According to MACE-MPA-0 (machine-learned potential), KNaGa2Te4 (I422) (+2% uniaxial strain parallel to [110]) has a lowest optical phonon at the zone centre (negative if imaginary) of 27.21 cm⁻¹.